DFT results

With hybrid DFT (HSE06), we obtain for Au2AgCa3PSb2 [#38] (remark: doubtful: it includes the strain energy of another functional's geometry) a mixing energy relative to Ca3Ag3PSb2 and Ca3Au3PSb2 in the P-62m structure of -2.656 meV per atom.